Computed values

1. an extra Zn atom in amorphous SiOCN with 11% H, Fermi level at mid-gap: HSE06 on r²SCAN geometries (remark: not checked against measurements; the glass is a bond-switching model; no lower charge was tried) thermodynamically stable charge state 0.00 e
2. amorphous oxide with a metal composition of In:Ga:Zn = 2:1:2, O atom (bonded to 3 In and 1 Ga; 3.87 Å from the defect) at interstitial H (charge -1; as H on metal; nearest metals In at 1.8 Å, In at 2.0 Å, Zn at 2.4 Å, Zn at 2.7 Å and In at 3.2 Å): r2SCAN (remark: such values missed their lab check; a learned potential made the glass; usually not the lowest form at this charge) C_Q(¹⁷O) 2.56 MHz, electric-field-gradient (EFG) asymmetry η 0.28